DFT results

formula  space group  system  functional  result
Cd2TeS  P4/mmm  -  PBEsol  DOS within ~0.4 eV of EF 0.230 states/eV per atom; E_mix (ref. CdTe and CdS, both Fm-3m) 93.06 meV/atom
yttrium nickel boride (YNi4B)  P6/mmm, no. 191  Sc substitutional on Y (ScY) (18-fold site), 25% Sc  PW91  DOS within ~0.4 eV of EF 0.545 states/eV per atom
AuSbTe2  R3m, no. 160  Ni substitutional on Au (NiAu), 1 in 7  PBE  DOS within ~0.4 eV of EF 0.575 states/eV per atom
SnGe5Si2  P3m1  -  GFN1-xTB (tight binding)  DOS within ~0.4 eV of EF 0.103 states/eV per atom